Compound	Space group	System	Method	Result
InO2Rb	R-3m	ε_[0001] = +1.5%, uniaxial	r2SCAN+rVV10	energy difference ΔE with respect to the unstrained lattice 1.603 meV atom⁻¹; σ_uniaxial (tensile > 0) 2.429 GPa
MgPbSe6Sn4	P2/m	+1.2% [001]/[010] shear strain	LDA	energy difference ΔE with respect to the unstrained lattice 0.533 meV atom⁻¹; σ_shear 0.567 GPa
HgMgTe4Zn2	P3m1	(0001) in-plane biaxial strain of -3%	PBEsol	energy difference ΔE with respect to the unstrained lattice 14.57 meV atom⁻¹; average in-plane stress (σxx + σyy)/2 (tensile > 0) -2.606 GPa
BiGaO4	Cmmm	+4.5% [100]/[001] shear strain	BEEF-vdW	energy difference ΔE with respect to the unstrained lattice 3.749 meV atom⁻¹; σ_shear 2.165 GPa
Mo2S4Te2W	Cm	ε_[010] = -1%, uniaxial	PET-OMat-S+D3(BJ) (machine-learned potential)	energy difference ΔE with respect to the unstrained lattice 1.168 meV atom⁻¹; σ_uniaxial (tensile > 0) -1.899 GPa
CdN2Si	I-42d	(001) in-plane biaxial strain of -1.2%	PBEsol	energy difference ΔE with respect to the unstrained lattice 2.359 meV atom⁻¹; average in-plane stress (σxx + σyy)/2 (tensile > 0) -2.655 GPa
O3PdSr	C2/m	(010) in-plane biaxial strain of +2%	LDA	energy difference ΔE with respect to the unstrained lattice 7.492 meV atom⁻¹; average in-plane stress (σxx + σyy)/2 (tensile > 0) 4.490 GPa
RuTaVW	P4mm	ε_[110] = -1.5%, uniaxial	PET-MAD-S 1.6 (machine-learned potential)	energy difference ΔE with respect to the unstrained lattice 2.680 meV atom⁻¹; σ_uniaxial (tensile > 0) -3.721 GPa
chalcopyrite copper gallium telluride	I-42d	ε_[110] = -1.5%, uniaxial	r2SCAN	energy difference ΔE with respect to the unstrained lattice 1.507 meV atom⁻¹; σ_uniaxial (tensile > 0) -1.183 GPa
Ga2In2NSb3	P3m1	+1.2% [11-20]/[0001] shear strain	PET-MAD-S 1.6 (machine-learned potential)	energy difference ΔE with respect to the unstrained lattice 0.270 meV atom⁻¹; σ_shear 0.268 GPa
Cd3Hg2MgS6	P3m1	ε_[11-20] = +1.6%, uniaxial	r2SCAN	energy difference ΔE with respect to the unstrained lattice 0.934 meV atom⁻¹; σ_uniaxial (tensile > 0) 0.744 GPa
Au2Cu2SnSb	I4mm	-2% biaxial strain in the (001) plane	MACE-MPA-0 (machine-learned potential)	energy difference ΔE with respect to the unstrained lattice 3.896 meV atom⁻¹; average in-plane stress (σxx + σyy)/2 (tensile > 0) -1.680 GPa
tetragonal lanthanum vanadate	I41/amd	ε_[001] = +2%, uniaxial	PBEsol	energy difference ΔE with respect to the unstrained lattice 4.136 meV atom⁻¹; σ_uniaxial (tensile > 0) 4.460 GPa
LaBrI2	Cmcm	+3% biaxial strain in the (010) plane, other dimensions held	r2SCAN+D3(BJ)	energy difference ΔE with respect to the unstrained lattice 14.00 meV atom⁻¹; average in-plane stress (σxx + σyy)/2 (tensile > 0) 1.870 GPa
LaNbO4 (lanthanum niobate)	I41/a	ε_[001] = -1.5%, uniaxial	PET-OMat-S (machine-learned potential)	energy difference ΔE with respect to the unstrained lattice 1.258 meV atom⁻¹; σ_uniaxial (tensile > 0) -1.862 GPa
Cu2HgSnTe4	I-42m	(001) in-plane biaxial strain of +1.5%	PET-MAD-S 1.6 (machine-learned potential)	energy difference ΔE with respect to the unstrained lattice 2.045 meV atom⁻¹; average in-plane stress (σxx + σyy)/2 (tensile > 0) 0.731 GPa
Mg3BN3	P63/mmc	-0.5% biaxial strain in the (11-20) plane	vdW-DF2	energy difference ΔE with respect to the unstrained lattice 0.426 meV atom⁻¹; average in-plane stress (σxx + σyy)/2 (tensile > 0) -0.963 GPa
Be2MgS4Zn	P-42m	(001) in-plane biaxial strain of +2%	SevenNet-0 (machine-learned potential)	energy difference ΔE with respect to the unstrained lattice 4.619 meV atom⁻¹; average in-plane stress (σxx + σyy)/2 (tensile > 0) 2.044 GPa
GeSi3	P3m1	(0001) in-plane biaxial strain of +1.2%	PET-OMAD-S (machine-learned potential)	energy difference ΔE with respect to the unstrained lattice 3.460 meV atom⁻¹; average in-plane stress (σxx + σyy)/2 (tensile > 0) 2.213 GPa
ZnWN2	P63/mmc	-2.25% biaxial strain in the (10-10) plane, other dimensions held	SevenNet-l3i5 (machine-learned potential)	energy difference ΔE with respect to the unstrained lattice 22.15 meV atom⁻¹; average in-plane stress (σxx + σyy)/2 (tensile > 0) -16.62 GPa
Ni5Ta	P-62m	ε_[0001] = -3%, uniaxial	EAM (force field)	energy difference ΔE with respect to the unstrained lattice 7.038 meV atom⁻¹; σ_uniaxial (tensile > 0) -6.133 GPa
Ta	Im-3m	-1.5% biaxial strain in the (111) plane	PET-OMAD-S (machine-learned potential)	energy difference ΔE with respect to the unstrained lattice 3.160 meV atom⁻¹; average in-plane stress (σxx + σyy)/2 (tensile > 0) -2.017 GPa
ZnTe	F-43m	+1% uniaxial strain along [111]	PBEsol	energy difference ΔE with respect to the unstrained lattice 0.691 meV atom⁻¹; σ_uniaxial (tensile > 0) 0.796 GPa
InGa3P3As	Amm2	+1% uniaxial strain along [001]	PBEsol	energy difference ΔE with respect to the unstrained lattice 0.554 meV atom⁻¹; σ_uniaxial (tensile > 0) 0.815 GPa
C2LiLuO6	R-3	ε_[0001] = +2.4%, uniaxial	r2SCAN	energy difference ΔE with respect to the unstrained lattice 1.549 meV atom⁻¹; σ_uniaxial (tensile > 0) 1.970 GPa
Al5As4In2P3	R3m	ε_[0001] = -4.5%, uniaxial	MACE-MPA-0+D3(BJ) (machine-learned potential)	energy difference ΔE with respect to the unstrained lattice 18.13 meV atom⁻¹; σ_uniaxial (tensile > 0) -5.439 GPa
CuNbO3	C2/m	-2% biaxial strain in the (001) plane	MACE-MPA-0+D3(BJ) (machine-learned potential)	energy difference ΔE with respect to the unstrained lattice 3.791 meV atom⁻¹; average in-plane stress (σxx + σyy)/2 (tensile > 0) -2.294 GPa
MgS2Zn	Pna21	+1% biaxial strain parallel to (001), zero out-of-plane strain	r2SCAN+D4	energy difference ΔE with respect to the unstrained lattice 2.089 meV atom⁻¹; average in-plane stress (σxx + σyy)/2 (tensile > 0) 1.568 GPa
Ge2Si5Sn	Pmm2	(100) in-plane biaxial strain of -2.4%	r2SCAN	energy difference ΔE with respect to the unstrained lattice 15.51 meV atom⁻¹; average in-plane stress (σxx + σyy)/2 (tensile > 0) -4.666 GPa
Rb2KInBr4	P2/m	+2% uniaxial strain along [001], other dimensions held	r2SCAN	energy difference ΔE with respect to the unstrained lattice 1.160 meV atom⁻¹; σ_uniaxial (tensile > 0) 0.469 GPa
SiO2 (silica)	P21/c	(001) in-plane biaxial strain of -1.6%	optPBE-vdW	energy difference ΔE with respect to the unstrained lattice 1.404 meV atom⁻¹; average in-plane stress (σxx + σyy)/2 (tensile > 0) -0.611 GPa
Ca2SnTe3	Immm	ε_[010] = +2%, uniaxial	LDA	energy difference ΔE with respect to the unstrained lattice 4.148 meV atom⁻¹; σ_uniaxial (tensile > 0) 2.080 GPa